Calculated properties

SrCa₃S₄ (P4/mmm, #123) was studied in PET-OMat-S (machine-learned potential), where its shear modulus (Hill average) equals 36.89 GPa, its Young's modulus (Hill average) equals 90.37 GPa, its elastic constant C11 equals 101.5 GPa, its elastic constant C12 equals 39.42 GPa, its elastic constant C13 equals 22.96 GPa and its elastic constant C33 equals 119.0 GPa.